First-principles data

At the DFT-r2SCAN level, CrMnFe (space group P3m1) shows a PDOS(EF) of chromium 3d orbitals per eV per atom of Cr of 0.80, a PDOS(EF) of manganese 3d orbitals per eV per atom of Mn of 0.39 and a PDOS(EF) of iron 3d orbitals per eV per atom of Fe of 0.52.
At the DFT-r2SCAN level, Zr₁₂ZnAl₃ (space group P4/mmm) shows a PDOS(EF) of zirconium 4d orbitals per eV per atom of Zr of 0.91, a PDOS(EF) of zinc 3d orbitals per eV per atom of Zn of 0.014 and a PDOS(EF) of aluminum 3p orbitals per eV per atom of Al of 0.19.